First-principles data

Task: estimate the ωB97M-V//r2SCAN+rVV10 result for the reaction O-H* + Hf(NMe2)4 → O-Hf(NMe2)3* + HNMe2 (Hf(NMe2)4 = tetrakis(dimethylamido)hafnium) at a full inhibitor layer of (dimethylamino)trimethylsilane (bound by SiMe3(NMe2) + H* → SiC3H9* + C2H7N; 3.3 per nm²), less one molecule per cell, on OH/H-terminated Si₀.₅Ge₀.₅(100) (Si-OH and Ge-H on every dimer, alternating from side to side along the row) (A = 1.22 nm² per cell) (remark: not checked against measurements; from a constrained structure, not a true saddle; one random arrangement of the alloy).
Answer: ΔE_TS (vs. separated reactants) -0.78 eV and barrier height measured from the adsorbed state 0.19 eV

Q: What does optB88-vdW//r2SCAN+rVV10 give for the reaction O-H* + MoCl5 → O-MoCl4* + HCl at a full inhibitor layer of octylphosphonic acid (bound by OctPO3H2 → OctPO3H2*; 4.5 per nm²) on amorphous Al2O3 with 7.2 OH per nm² (1.11 nm² cell) (remark: not checked against measurements; from a constrained structure, not a true saddle; one patch of a glass that a learned potential made; the reference layer relaxed to a lower form; the slab has a lower form)?
A: The ΔE_TS (vs. separated reactants) is 4.61 eV, the barrier height measured from the adsorbed state is 5.34 eV and the ΔE‡ shift of the TS level by the inhibitor (inhibited − uninhibited, best site on each) is 5.84 eV.

Q: What does rev-vdW-DF2//r2SCAN+rVV10 give for the reaction O-H* + MoO2Cl2 → O-MoO2Cl* + HCl at a full inhibitor layer of 3-hexyne (bound by hexyne + H* → C6H11*; 2.5 per nm²), less one molecule per cell, on amorphous HfO₂ with 6.7×10¹⁴ OH/cm² (A = 1.19 nm² per cell) (remark: not checked against measurements; from a constrained structure, not a true saddle; one patch of a glass that a learned potential made)?
A: The ΔE_TS (vs. separated reactants) is -0.79 eV and the ΔE‡ shift of the TS level by the inhibitor (inhibited − uninhibited, best site on each) is 0.01 eV.

Task: estimate the r2SCAN+rVV10 result for the reaction O-H* + CoCp(CO)2 → O-Co(CO)2* + CpH (CoCp(CO)2 = dicarbonyl(cyclopentadienyl)cobalt) at a full inhibitor layer of (dimethylamino)trimethylsilane (bound by SiMe3(NMe2) + H* → SiC3H9* + C2H7N; 2.8 per nm²), less one molecule per cell, on amorphous SiO₂ with 4.1×10¹⁴ OH/cm² (A = 1.45 nm² per cell) (remark: not checked against measurements; one patch of a glass that a learned potential made; the slab has a lower form).
Answer: ΔE_TS (vs. separated reactants) 1.60 eV, barrier height measured from the adsorbed state 2.24 eV, ΔE‡ shift of the TS level by the inhibitor (inhibited − uninhibited, best site on each) 0.48 eV, reaction energy from the separated reactants to the adsorbed products 0.72 eV and reaction energy between isolated reactants and isolated products 1.75 eV

Q: What does optB88-vdW//r2SCAN+rVV10 give for the reaction HfCp(NMe2)3 → Hf(C5H5)(NMe2)2* + NMe2* (HfCp(NMe2)3 = (cyclopentadienyl)tris(dimethylamido)hafnium) at a full inhibitor layer of butyltrihydroxysilane (bound by Si(nBu)(OH)3 → SiC4H11O3* + ½ H2; 5.4 per nm²), less one molecule per cell, on clean (111) surface of copper (A = 1.48 nm² per cell) (remark: not checked against measurements; a surface atom is drawn up, over an unknown barrier; from a constrained structure, not a true saddle; the inhibitors move aside, over an unknown barrier; the reference layer relaxed to a lower form)?
A: The ΔE_TS (vs. separated reactants) is 3.13 eV, the barrier height measured from the adsorbed state is 3.91 eV and the ΔE‡ shift of the TS level by the inhibitor (inhibited − uninhibited, best site on each) is 3.53 eV.

Q: What does r2SCAN+rVV10 give for the reaction MoO2Cl2 → MoO2Cl* + Cl* at a full inhibitor layer of aniline (bound by aniline → C6H6N* + ½ H2; 4.0 per nm²) on Ru(0001), with a quarter layer of O in hcp hollows (2×2) (1.76 nm² cell) (remark: not checked against measurements; from a constrained structure, not a true saddle; the inhibitors move aside, over an unknown barrier; the top may be a constrained point on the way into the layer)?
A: The ΔE_TS (vs. separated reactants) is 0.35 eV and the barrier height measured from the adsorbed state is 1.07 eV.

Q: What does optB88-vdW//r2SCAN+rVV10 give for the reaction HfCl4 → HfCl3* + Cl* at a full inhibitor layer of aniline (bound by aniline → C6H6N* + ½ H2; 3.5 per nm²) on (110)-oriented W with a (2×1) superstructure of O in threefold hollows (one O per two surface W atoms) (A = 1.70 nm² per cell) (remark: not checked against measurements; the top may be a constrained point on the way into the layer)?
A: The ΔE_TS (vs. separated reactants) is 1.06 eV and the barrier height measured from the adsorbed state is 1.55 eV.

Task: estimate the rev-vdW-DF2//r2SCAN+rVV10 result for the reaction Zr(NMe2)4 → Zr(NMe2)3* + NMe2* (Zr(NMe2)4 = tetrakis(dimethylamido)zirconium) at a full inhibitor layer of butanethiol (bound by BuSH + OH* → C4H9S* + H2O; 3.0 per nm²), less one molecule per cell, on hydroxylated m-ZrO₂(-111) surface (4.5 bridging OH/nm²) (A = 1.33 nm² per cell) (remark: not checked against measurements; a lower path may exist; the top may be a constrained point on the way into the layer; the top of the way in, as none of the reaction's own was located).
Answer: ΔE_TS (vs. separated reactants) -0.56 eV and ΔE‡ shift of the TS level by the inhibitor (inhibited − uninhibited, best site on each) 0.49 eV

Task: estimate the rev-vdW-DF2//r2SCAN+rVV10 result for the reaction [C5H7O2]* + Ru(cymene)(chd) → [C5H7O2]Ru(cymene)* + chd (Ru(cymene)(chd) = (1,3-cyclohexadiene)(p-cymene)ruthenium) at a full inhibitor layer of acetylacetone (enol) (bound by Hacac → C5H7O2* + ½ H2; 3.4 per nm²) on clean TiN(100) surface (A = 1.78 nm² per cell) (remark: not checked against measurements; from a constrained structure, not a true saddle).
Answer: ΔE_TS (vs. separated reactants) 4.97 eV

Task: estimate the ωB97M-V//r2SCAN+rVV10 result for the reaction O-H* + HfCl4 → O-HfCl3* + HCl at a full inhibitor layer of butylphosphonic acid (bound by BuPO3H2 + OH* → PC4H10O3* + H2O; 1.4 per nm²), less one molecule per cell, on amorphous WO₃ with an OH density of 4.1 nm⁻², as a model of native W oxide (A = 1.46 nm² per cell) (remark: not checked against measurements; one patch of a glass that a learned potential made).
Answer: ΔE_TS (vs. separated reactants) -0.53 eV, barrier height measured from the adsorbed state 0.70 eV, ΔE‡ shift of the TS level by the inhibitor (inhibited − uninhibited, best site on each) 0.18 eV, reaction energy from the separated reactants to the adsorbed products -1.05 eV and reaction energy between isolated reactants and isolated products -0.99 eV

Q: What does rev-vdW-DF2//r2SCAN+rVV10 give for the reaction O-[C3H9Si]* + MoCl5 → O-MoCl4* + [C3H9Si]Cl at a full inhibitor layer of (dimethylamino)trimethylsilane (bound by SiMe3(NMe2) + H* → SiC3H9* + C2H7N; 3.4 per nm²), less one molecule per cell, on (OH + H)/Si(100)-(2×1) (1 OH and 1 H per dimer, all OH on the same side of the row) (A = 1.18 nm² per cell) (remark: not checked against measurements; an unconfirmed saddle; its electronic state is in doubt)?
A: The ΔE_TS (vs. separated reactants) is 1.01 eV.

Task: estimate the rev-vdW-DF2//r2SCAN+rVV10 result for the reaction [C5H14NSi]* + CoCp(CO)2 → C5H5* + [C5H14NSi]Co(CO)2* (CoCp(CO)2 = dicarbonyl(cyclopentadienyl)cobalt) at a full inhibitor layer of (dimethylamino)trimethylsilane (bound by SiMe3(NMe2) → SiC5H14N* + ½ H2; 2.0 per nm²), less one molecule per cell, on bare Co(0001) (1.47 nm² cell) (remark: not checked against measurements; from a constrained structure, not a true saddle).
Answer: ΔE_TS (vs. separated reactants) -0.09 eV and barrier height measured from the adsorbed state 2.63 eV

Task: estimate the rev-vdW-DF2//r2SCAN+rVV10 result for the reaction [C2H5S]* + Mo(CO)6 → [C2H5S]Mo(CO)5* + CO at a full inhibitor layer of diethyl sulfide (bound by Et2S → C2H5S* + C2H5*; 2.6 per nm²) on bare Mo(110) (1.54 nm² cell) (remark: not checked against measurements; from a constrained structure, not a true saddle).
Answer: ΔE_TS (vs. separated reactants) 0.66 eV and barrier height measured from the adsorbed state 1.15 eV

Q: What does HSE06-D3(BJ)//r2SCAN+rVV10 give for the reaction Ru(tmm)(CO)3 → Ru(tmm)(CO)2* + CO (Ru(tmm)(CO)3 = tricarbonyl(trimethylenemethane)ruthenium) at a full inhibitor layer of aniline (bound by aniline + OH* → C6H6N* + H2O; 2.7 per nm²) on amorphous MoO₃ with 4.1 OH/nm² (model of the native oxide on Mo) (A = 1.46 nm² per cell) (remark: not checked against measurements; from a constrained structure, not a true saddle; one patch of a glass that a learned potential made)?
A: The ΔE_TS (vs. separated reactants) is 0.99 eV, the barrier height measured from the adsorbed state is 1.86 eV and the ΔE‡ shift of the TS level by the inhibitor (inhibited − uninhibited, best site on each) is -0.04 eV.

Task: estimate the optB88-vdW//r2SCAN+rVV10 result for the reaction Ru(tmm)(CO)3 → Ru(tmm)(CO)2* + CO (Ru(tmm)(CO)3 = tricarbonyl(trimethylenemethane)ruthenium) at a full inhibitor layer of pyridine (bound by pyridine → pyridine*; 1.9 per nm²), less one molecule per cell, on disordered RuO₂ layer on Ru(0001), with 3.8 OH per nm² (a model of ruthenium's native oxide) (A = 1.57 nm² per cell) (remark: not checked against measurements; from a constrained structure, not a true saddle; its electronic state is in doubt; one patch of a glass that a learned potential made; the products lie above the transition state).
Answer: ΔE_TS (vs. separated reactants) -0.15 eV and ΔE‡ shift of the TS level by the inhibitor (inhibited − uninhibited, best site on each) -0.44 eV